Simulation summary

Task: estimate the PET-MAD-S 1.6 (machine-learned potential) result for AgCu(100) (P4/nmm) (d_slab = 5.7 Å).
Answer: surface energy σ 1.34 J m-2

Task: estimate the r²SCAN result for a neutral vacant gallium site (Va_{Ga}) in Sr2AgGa (P21/m) (32-site supercell).
Answer: D(E) averaged from about 0.4 eV below to about 0.4 eV above EF 0.666 states/eV per atom

Q: What does HSE06 give for Ca5Zn4Ge(110) (P4/mmm) (d_slab = 10.1 Å) (remark: doubtful: it includes the strain energy of another functional's geometry)?
A: The surface energy σ is 0.66 J m-2.

Task: estimate the PET-OMAD-S (machine-learned potential) result for tellurium substituting for phosphorus (Te_{P}) (4-fold site) in LaRh2P2 (Fmmm) (1/12 substitution).
Answer: substitution energy 1.97 eV

Task: estimate the HSE06 result for Au8CuGe2(010) (C2/m) (d_slab = 16.0 Å).
Answer: D(E) averaged from about 0.2 eV below to about 0.2 eV above EF 0.247 states/eV per atom

Task: estimate the SOGGA result for Fr5BrClI3 (Cm).
Answer: volume per atom 52.9 A^3/atom

Q: What does HSEsol give for the (010) surface of KRuPb2O6 (P21/c) (6.3 Å film)?
A: The magnetic moment is 0.10 μ_B/atom.

Task: estimate the PBEsol result for rhombohedral NdOF(11-20) (d_slab = 3.9 Å).
Answer: ⟨dNN⟩ 2.217 angstrom, height difference between the highest and lowest nuclei in the film 2.092 angstrom and closest atom–atom distance 2.155 angstrom

Q: What does r²SCAN give for Hf2S3(010) (C2/m) (d_slab = 10.6 Å)?
A: The D(E) averaged from about 0.2 eV below to about 0.2 eV above EF is 0.436 states/eV per atom.

Task: estimate the LDA result for In7GaTe3Se5 (P3m1).
Answer: calculated E_gap (HOMO-LUMO) 0.162 eV

Task: estimate the r²SCAN-L result for Zr2PtSi2 (Immm) (remark: doubtful: it includes the strain energy of another functional's geometry).
Answer: formation enthalpy -0.97 eV per atom

Q: What does HSE06 give for CdZn3S3Se (P3m1)?
A: The calculated largest gap near EF is 2.491 eV and the calculated E_gap (HOMO-LUMO) is 2.491 eV.